Simulation summary

* monoclinic Pt2GeO6 in C2/m, 600 K: r²SCAN+rVV10 κ-weighted median phonon group velocity for transport along the most conductive direction 3.1 km s⁻¹, median phonon lifetime (heat-carrying modes, κ_max direction) 11 ps
* RbCrV2O7 in P2/c, at 600 K: r²SCAN+U κ-weighted median phonon group velocity for transport along the most conductive direction 2.0 km s⁻¹, median phonon lifetime (heat-carrying modes, κ_max direction) 1.9 ps
* monoclinic TiZr2S6 in C2/m, 300 K: r²SCAN+rVV10 κ-weighted median phonon group velocity for transport along the most conductive direction 3.0 km s⁻¹, median phonon lifetime (heat-carrying modes, κ_max direction) 8.7 ps
* hexagonal CdSe in P63/m, 300 K: r²SCAN+rVV10 κ-weighted median phonon group velocity for transport along the most conductive direction 1.0 km s⁻¹, median phonon lifetime (heat-carrying modes, κ_max direction) 8.7 ps
* orthorhombic AuSrBaN in Cmcm, 300 K: r²SCAN+rVV10 κ-weighted median phonon group velocity for transport along the most conductive direction 1.3 km s⁻¹, median phonon lifetime (heat-carrying modes, κ_max direction) 2.3 ps
* rhombohedral Pd4SrO8 in R-3m, 600 K: r2SCAN median group velocity vg of the heat carriers in the most thermally resistive direction 1.8 km s⁻¹, median relaxation time τ of the heat carriers in the most thermally resistive direction 9.1 ps
* triclinic RuGdO4 in P-1, 300 K: r2SCAN κ-weighted median phonon group velocity for transport along the most conductive direction 2.2 km s⁻¹, median phonon lifetime (heat-carrying modes, κ_max direction) 9.6 ps
* Gd2GeI2 in P-3m1, at 600 K: r²SCAN+rVV10 κ-weighted median phonon group velocity for transport along the most conductive direction 1.4 km s⁻¹, median phonon lifetime (heat-carrying modes, κ_max direction) 11 ps
* PrBr3 in P63/m, at 300 K: r²SCAN+rVV10 κ-weighted median phonon group velocity for transport along the most conductive direction 1.5 km s⁻¹, median phonon lifetime (heat-carrying modes, κ_max direction) 4.4 ps
* monoclinic Sn3Mg2O8 in C2/m, 300 K: r2SCAN κ-weighted median phonon group velocity for transport along the most conductive direction 3.1 km s⁻¹, median phonon lifetime (heat-carrying modes, κ_max direction) 18 ps
* monoclinic Bi3Se4Br in C2/m, 300 K: r²SCAN+rVV10 median group velocity vg of the heat carriers in the most thermally resistive direction 1.0 km s⁻¹, median relaxation time τ of the heat carriers in the most thermally resistive direction 24 ps
* monoclinic AlMn2Ag2S6 in C2/m, 300 K: r2SCAN κ-weighted median phonon group velocity for transport along the most conductive direction 1.8 km s⁻¹, median phonon lifetime (heat-carrying modes, κ_max direction) 0.79 ps
* orthorhombic BaP10 in Cmc21, 600 K: r2SCAN median group velocity vg of the heat carriers in the most thermally resistive direction 1.6 km s⁻¹, median relaxation time τ of the heat carriers in the most thermally resistive direction 7.2 ps
* orthorhombic PaS2I in Pmmn, 600 K: r²SCAN+rVV10 κ-weighted median phonon group velocity for transport along the most conductive direction 1.4 km s⁻¹, median phonon lifetime (heat-carrying modes, κ_max direction) 7.0 ps
* V2SiO5 in Fddd, at 300 K: r²SCAN+U median group velocity vg of the heat carriers in the most thermally resistive direction 2.8 km s⁻¹, median relaxation time τ of the heat carriers in the most thermally resistive direction 8.4 ps
* monoclinic NiNb2Se2S4 in C2/m, 600 K: r²SCAN+rVV10 median group velocity vg of the heat carriers in the most thermally resistive direction 1.4 km s⁻¹, median relaxation time τ of the heat carriers in the most thermally resistive direction 31 ps
* triclinic LiMnC2O6 in P-1, 300 K: r²SCAN+U κ-weighted median phonon group velocity for transport along the most conductive direction 3.6 km s⁻¹, median phonon lifetime (heat-carrying modes, κ_max direction) 3.4 ps
* tetragonal YbClF in P4/nmm, 600 K: r2SCAN median group velocity vg of the heat carriers in the most thermally resistive direction 1.5 km s⁻¹, median relaxation time τ of the heat carriers in the most thermally resistive direction 5.5 ps
* triclinic Nb2CoBaO8 in P-1, 300 K: r²SCAN+U median group velocity vg of the heat carriers in the most thermally resistive direction 1.3 km s⁻¹, median relaxation time τ of the heat carriers in the most thermally resistive direction 3.3 ps
* orthorhombic UPbO4 in Pbcm, 300 K: r2SCAN κ-weighted median phonon group velocity for transport along the most conductive direction 1.6 km s⁻¹, median phonon lifetime (heat-carrying modes, κ_max direction) 1.1 ps
* rhombohedral Ac2SiI2 in R-3m, 600 K: r²SCAN+rVV10 median group velocity vg of the heat carriers in the most thermally resistive direction 0.69 km s⁻¹, median relaxation time τ of the heat carriers in the most thermally resistive direction 24 ps
* WSe2 in P63mc, at 600 K: r²SCAN+rVV10 κ-weighted median phonon group velocity for transport along the most conductive direction 2.3 km s⁻¹, median phonon lifetime (heat-carrying modes, κ_max direction) 23 ps
* rhombohedral SnP2S6 in R3, 600 K: r²SCAN+rVV10 median group velocity vg of the heat carriers in the most thermally resistive direction 1.7 km s⁻¹, median relaxation time τ of the heat carriers in the most thermally resistive direction 16 ps
* tetragonal CuSr2O2Br2 in I4/mmm, 600 K: r²SCAN+rVV10 κ-weighted median phonon group velocity for transport along the most conductive direction 2.0 km s⁻¹, median phonon lifetime (heat-carrying modes, κ_max direction) 2.7 ps
* Li4SrN2 in I41/amd, at 300 K: r2SCAN κ-weighted median phonon group velocity for transport along the most conductive direction 3.1 km s⁻¹, median phonon lifetime (heat-carrying modes, κ_max direction) 2.8 ps
* α-As2Se3, 300 K: r²SCAN+rVV10 κ-weighted median phonon group velocity for transport along the most conductive direction 1.3 km s⁻¹, median phonon lifetime (heat-carrying modes, κ_max direction) 11 ps
* FeNbS5 in P21/m, at 600 K: r²SCAN+rVV10 median group velocity vg of the heat carriers in the most thermally resistive direction 1.4 km s⁻¹, median relaxation time τ of the heat carriers in the most thermally resistive direction 13 ps
* Ba2LuInSe5 in Cmc21, at 600 K: r²SCAN+rVV10 κ-weighted median phonon group velocity for transport along the most conductive direction 1.3 km s⁻¹, median phonon lifetime (heat-carrying modes, κ_max direction) 5.2 ps
* orthorhombic CuGdBaTe3 in Cmcm, 600 K: r²SCAN+rVV10 κ-weighted median phonon group velocity for transport along the most conductive direction 1.4 km s⁻¹, median phonon lifetime (heat-carrying modes, κ_max direction) 4.9 ps
* mackinawite (FeS) in P4/nmm, 300 K: r²SCAN+rVV10 median group velocity vg of the heat carriers in the most thermally resistive direction 1.4 km s⁻¹, median relaxation time τ of the heat carriers in the most thermally resistive direction 41 ps
* trigonal MnBaTeO6 in P312, 300 K: r²SCAN+U median group velocity vg of the heat carriers in the most thermally resistive direction 1.9 km s⁻¹, median relaxation time τ of the heat carriers in the most thermally resistive direction 16 ps
* orthorhombic MoYN3 in Cmcm, 600 K: r2SCAN median group velocity vg of the heat carriers in the most thermally resistive direction 2.5 km s⁻¹, median relaxation time τ of the heat carriers in the most thermally resistive direction 7.0 ps